Simulation summary

La12Ga3Al (No. 123) was studied in HSE, where its average volume per atom equals 30.8 Å³/atom.